{"compound": "gaseous GeS2⁻", "system": "doublet, anion of: germanium disulfide", "method": "ωB97X-D3(BJ)", "Ge-S distance (center to ligand) [Å]": 2.091, "S-Ge-S angle [degrees]": 132}
{"compound": "first transition state in the aqueous cleavage of the Ge-S bond of Ge(OH)3-SGeH3 (a cluster model of sulfur-passivated germanium) by HF", "system": "3 further explicit waters, etchant at 1 mol/L, associative path; at this point: Ge-F forms", "method": "B3LYP-D4/C-PCM", "Ge-S distance (bond to the leaving group) [Å]": 2.197, "magnitude of the imaginary frequency [cm-1]": 108, "Ge-F distance (forming bond) [Å]": 2.524, "angle between the forming bond and the bond to the leaving group [degrees]": 80}
{"compound": "the second transition state in the aqueous cleavage of the Ge-S bond of Ge(OH)3-SGeH3 (a cluster model of sulfur-passivated germanium) by HF", "system": "3 further explicit waters, etchant at 1 mol/L, associative path; at this point: Ge-S breaks and 2 H transfers", "method": "B3LYP-D4/C-PCM", "Ge-S distance (bond to the leaving group) [Å]": 2.515, "magnitude of the imaginary frequency [cm-1]": 735}
{"compound": "gaseous GeS2", "system": "name: germanium disulfide", "method": "ωB97X-D3(BJ)", "Ge-S distance (center to ligand) [Å]": 1.983, "S-Ge-S angle [degrees]": 180}
{"compound": "second transition state in the aqueous cleavage of the Ge-S bond of Ge(OH)3-SGeH3 (a cluster model of sulfur-passivated germanium) by acid hydrolysis with H3O⁺", "system": "3 further explicit waters, etchant at 1 mol/L, associative path; at this point: Ge-S breaks and H transfer", "method": "B3LYP-D4/C-PCM", "Ge-S distance (bond to the leaving group) [Å]": 2.717, "magnitude of the imaginary frequency [cm-1]": 547}
{"compound": "first intermediate in the aqueous cleavage of the Ge-S bond of Ge(OH)3-SGeH3 (a cluster model of sulfur-passivated germanium) by H2O2 (keeping its O-O bond)", "system": "3 further explicit waters, etchant at 1 mol/L, associative path; at this point: adduct", "method": "B3LYP-D4/C-PCM", "Ge-S distance (bond to the leaving group) [Å]": 2.249}
{"compound": "first intermediate in the aqueous oxidation of the Ge-S bond of GeH2(OH)-SGeH3 (a cluster model of GeS2) by H2O2", "system": "3 further explicit waters, etchant at 1 mol/L, multistep oxidation; at this point: with the bond whole after the oxidant has split", "method": "B3LYP-D4/C-PCM", "Ge-S distance (bond to the leaving group) [Å]": 2.419}
{"compound": "intermediate in the aqueous cleavage of the Ge-S bond of Ge(OH)3-SGeH3 (a cluster model of sulfur-passivated germanium) by HF2⁻", "system": "3 further explicit waters, etchant at 1 mol/L, associative path; at this point: adduct", "method": "B3LYP-D4/C-PCM", "Ge-S distance (bond to the leaving group) [Å]": 2.238, "Ge-F distance (new bond) [Å]": 1.942, "angle between the new bond and the bond to the leaving group [degrees]": 86}
{"compound": "transition state in the aqueous cleavage of the Ge-S bond of GeH2(OH)-SGeH3 (a cluster model of GeS2) by HCl", "system": "3 further explicit waters, etchant at 1 mol/L, its parts already together, direct path with no adduct; at this point: Ge-Cl forms, Ge-S breaks and H transfer", "method": "B3LYP-D4/C-PCM", "Ge-S distance (bond to the leaving group) [Å]": 3.147, "magnitude of the imaginary frequency [cm-1]": 978, "Ge-Cl distance (forming bond) [Å]": 2.261, "angle between the forming bond and the bond to the leaving group [degrees]": 174}
{"compound": "intermediate in the aqueous cleavage of the Ge-S bond of Ge(OH)3-SGeH3 (a cluster model of sulfur-passivated germanium) by H3PO4", "system": "3 further explicit waters, etchant at 1 mol/L, associative path; at this point: adduct", "method": "B3LYP-D4/C-PCM", "Ge-S distance (bond to the leaving group) [Å]": 2.214}